cubic AuCuSb (F-43m, No. 216) / PBEsol / density of states within about 0.2 eV of the Fermi energy 0.329 states/eV per atom / average band velocity magnitude at EF 9.593 10⁵ m/s
monoclinic Cu₂SSeSnTe₂Zn (Cm, No. 8) / PBEsol / density of states within about 0.2 eV of the Fermi energy 0.117 states/eV per atom
ε1-Cu3Ge (Pmmn) / LDA / density of states within about 0.2 eV of the Fermi energy 0.278 states/eV per atom
trigonal C₄Si₂TiW (P3m1, No. 156) / BLYP (remark: doubtful: the average over energy may be far from the value at the Fermi level itself, and can even change the other way) / density of states within about 0.2 eV of the Fermi energy 0.321 states/eV per atom
monoclinic AsBa₄BiPb₂Sb₂ (Pm, No. 6), lattice fixed to that of Ba₄Hg₂BiAsSb₂ / AM05 / density of states within about 0.2 eV of the Fermi energy 0.197 states/eV per atom
TaAg2Cu3 (P4mm), at 4 GPa / PBEsol / density of states within about 0.2 eV of the Fermi energy 0.501 states/eV per atom
cubic AgAl₆Cu (Fm-3m, No. 225) / TM (remark: doubtful) / density of states within about 0.2 eV of the Fermi energy 0.417 states/eV per atom
orthorhombic CLu₃ (Immm, No. 71) / r2SCAN / density of states within about 0.2 eV of the Fermi energy 1.043 states/eV per atom / average band velocity magnitude at EF 2.159 10⁵ m/s / Voigt–Reuss–Hill shear modulus 45.90 GPa / modulus of elasticity (Hill average) 112.1 GPa / ν (Hill average) 0.221 / vL (polycrystal) 3.619 km s⁻¹
CrB-type NbB (Cmcm), +1.6% biaxial strain in the (001) plane / optB88-vdW / density of states within about 0.2 eV of the Fermi energy 0.256 states/eV per atom / average band velocity magnitude at EF 5.696 10⁵ m/s / strain energy 9.888 meV per atom / mean in-plane stress σ∥ (positive = tensile) 8.211 GPa
cubic MoTa (Fd-3m, No. 227) / HSE03 / density of states within about 0.2 eV of the Fermi energy 0.686 states/eV per atom / average band velocity magnitude at EF 7.086 10⁵ m/s
hexagonal Ca₃Ga₂Mg₃ (P-62m, No. 189) / r2SCAN / density of states within about 0.2 eV of the Fermi energy 0.487 states/eV per atom
trigonal SSe₃TiW (P3m1, No. 156) / HSE06 / density of states within about 0.2 eV of the Fermi energy 0.207 states/eV per atom